First-principles data

We ran r2SCAN molecular dynamics on a recoiling O atom in HfO2 (monoclinic baddeleyite structure, axes a < b < c, β = 99°, bonded to 4 Hf, 192-atom cell at 0 K, kicked along [-0.2 -0.29 -1], 33° from pointing at a bonded neighbour, on a line that passes 0.9 Å from the O atom 2.5 Å ahead) and found that its greatest kinetic energy of any other atom (after a recoil of 39.1 eV) is 9.8 eV and its greatest kinetic energy of any other atom (after a recoil of 42.8 eV) is 12.3 eV.
When a Ge dangling bond bonded to two Si atoms and one Ge atom near the interface between SiO<sub>2</sub> and fully relaxed Si<sub>0.25</sub>Ge<sub>0.75</sub>(001) (0.9 Å into the Si0.25Ge0.75 from interface 1, total charge 0, reaction: Ge• + H2O → Ge-OH + H) is calculated with HSE06 hybrid DFT (remark: one path at one site in one model; the released atom ends up bonded, not free; not checked against measurements), the forward barrier is 1.10 eV.
We ran r2SCAN meta-GGA on a near-interfacial O_i defect in the SiO<sub>2</sub>-on-4H-SiC(11-20) structure (d = 0.6 Å from interface 1 into a-SiO<sub>2</sub>, bonding: 2 Si (q = +2), 2 Si (q = -2)) (remark: one site in one model; its rebonding leaves an atom further out short of a bond; the defect moves or rebonds away from this site; not converged with the cell's size; its depth differs with its charge; the same calculation in HSE06 missed its lab check) and found that its transition level above valence band of 4H-SiC (0/-2) is 1.93 eV.
We ran DFT (PBEsol) on w-Al<sub>0.75</sub>Sc<sub>0.25</sub>N with 4.17% P on the anion sublattice (zero pressure, single Al<sub>36</sub>Sc<sub>12</sub>P<sub>2</sub>N<sub>46</sub> SQS realization, uniform (no nucleation or domain walls) switching through the layered hexagonal structure) (remark: the same calculation in r2SCAN+rVV10 missed its lab check; real films switch at far lower fields) and found that its intrinsic coercive field from the path's steepest slope (forward) is 18.1 MV/cm and its intrinsic coercive field from the path's steepest slope (backward) is 15.7 MV/cm.
When an O atom (bonded to 1 In and 3 Zn; 3.07 Å from the defect) at an O vacancy (charge +2; the missing O was bonded to 2 In and 2 Zn; nearest metals In at 2.4 Å, Zn at 2.5 Å, Zn at 2.7 Å, In at 2.8 Å and Zn at 2.9 Å) in amorphous ternary oxide containing indium and zinc in a mole ratio of 1 to 2 is calculated with r2SCAN meta-GGA (remark: such values missed their lab check; a learned potential made the glass; includes a lasting rearrangement of the glass), the quadrupole coupling C_Q of ¹⁷O is -1.48 MHz and the field-gradient asymmetry η is 0.55.
We ran rev-vdW-DF2 on Mo(CH<sub>2</sub>CHCHCH<sub>2</sub>) adsorbed on O-precovered Mo(110) with 8.0 O atoms per nm² (supercell area of 1.12 nm²) and found that its shortest bond from adsorbate Mo to surface Mo is 2.49 Å, its longest Mo-C bond length within the adsorbate is 2.32 Å and its C-C bond length within the adsorbate is 1.42 Å.
When a freestanding (110)-oriented rutile SnO<sub>2</sub> (P42/mnm) film 6 cation layers thick (Ga-doped on Sn sites in a 2×1 cell, 2 Ga and 1 O vacancy per 43 Å² cell, bare, dopants in the outermost cation layer) is calculated with r2SCAN+rVV10 (remark: not checked against measurements), the mean effective coordination number of Ga is 3.9, the mean bond length of Ga is 1.895 Å, the mean Bader charge of Ga is 1.90 e, the shortest distance from Ga to Ga is 2.81 Å, the shortest distance from Ga to O vacancy is 2.36 Å and the mean change in the bond vectors far from the dopants is 0.01 Å.
We ran HSE06 on r2SCAN geometries on a Zn atom (bonded to 3 O and 1 H; to 5 O without the defect; 1.93 Å from the defect) at an O vacancy holding two H (charge 0; as two H on metals; the missing O was bonded to 2 Ga and 2 Zn; nearest metals Ga at 2.2 Å, Ga at 2.4 Å, Zn at 2.5 Å, Zn at 2.6 Å and Ga at 3.6 Å) in amorphous ternary oxide containing gallium and zinc in a mole ratio of 2 to 1 (remark: such values missed their lab check; a learned potential made the glass) and found that its quadrupole coupling C_Q of ⁶⁷Zn is 30.4 MHz.
We ran r2SCAN meta-GGA on ZrO<sub>2</sub>:Pr (Pca2₁, 6.25% cation-site substitution, 1.56% of O sites vacant for charge balance) (stress-free, single Zr<sub>30</sub>Pr<sub>2</sub>O<sub>63</sub> special quasirandom structure, collective polarization reversal through the Pbcm intermediate with oxygen crossing the cation planes) (remark: the same calculation in r2SCAN+rVV10 missed its lab check; real films switch at far lower fields) and found that its intrinsic coercive field from the path's steepest slope (forward) is 15.0 MV/cm and its intrinsic coercive field from the path's steepest slope (backward) is 14.5 MV/cm.
We ran r2SCAN on HSE06 geometries on the complex formed by Ga incorporated on the Mg sublattice and Ti incorporated on the Mg sublattice in MgO (charge 0, spin 1/2, about C2v symmetry, nucleus: Ti with 6 O at 2.05 to 2.34 Å, part of the defect and with the most spin) (remark: not checked against measurements; this charge is never the stable one) and found that its quadrupole coupling eQVzz/h of ⁴⁷Ti is 25.1 MHz.
We ran rev-vdW-DF2 on an ordered monolayer of the phosphonic acid C11H26NO3P (R-PO(OH)2 → RPO3H* + H*, R = 11-aminoundecyl, H* on a surface anion) on bare rutile SnO2(110) (4.66 molecules per nm², 2 per cell) (remark: this kind of calculation missed its lab check; sensitive to the slab's thickness; not every molecule is bonded to the surface; a proton has passed between the heads, so the equation gives their average form) and found that its monolayer thickness (from the uncoated surface's top atom to the molecules', not counting H) is 14.9 Å.
When the gas-phase reaction [ZnMe(SH)]2 → 2 ZnMe(SH) is calculated with a collision-limit estimate on r2SCAN-D4//PBE0-D3(BJ) (remark: not checked against measurements), the log10 of an upper bound on the high-pressure rate constant in s⁻¹ (200 °C) is 10.2, the log10 of an upper bound on the high-pressure rate constant in s⁻¹ (300 °C) is 11.7 and the log10 of an upper bound on the high-pressure rate constant in s⁻¹ (400 °C) is 12.8.
We ran HISS on vanadium incorporated on the Zr sublattice in baddeleyite (ZrO<sub>2</sub>) (N↑ − N↓ equivalent to 0 μB at q = +1 and 1 μB at q = 0) (remark: from an extrapolated curve; such barriers missed their lab check, and real ones can be far lower) and found that its classical capture barrier from the configuration-coordinate curves (electron capture at charge +1) is 1.81 eV.
We ran r2SCAN on HSE06 geometries on the complex formed by F incorporated on the N sublattice and Mg incorporated on the Ga sublattice in GaN (charge 0, spin 1/2, about C1 symmetry, nucleus: Ga with 4 N at 1.94 to 1.95 Å, 3.15 Å from the atom with the most spin) (remark: this charge is never the stable one) and found that its quadrupole coupling eQVzz/h of ⁶⁹Ga is -3.51 MHz and its net spin on the atom (in its Voronoi cell) is 0.010 electrons.
We ran optB88-vdW//rev-vdW-DF2 on SiCl<sub>4</sub> adsorbed on the F-precovered (14.5 nm⁻²), Si-terminated (112) surface of tetragonal MoSi<sub>2</sub> (supercell area of 1.24 nm²) (remark: the same calculation in rev-vdW-DF2 missed its lab check on clean surfaces; the surface itself rearranges; the layer has a lower arrangement that the search missed; may include a further rebuilding of the surface) and found that its adsorption energy (negative if bound) is -0.53 eV and its change in adsorption energy from the clean surface (positive if weaker) is -0.02 eV.
When gaseous GeCl2(NMe2) (name: dichloro(dimethylamido)germanium) is calculated with binary-encounter-Bethe (BEB) theory on G0W0 levels//ωB97X-D3(BJ) (remark: this method missed its lab check), the peak total electron-impact ionization cross section is 18.7 Å².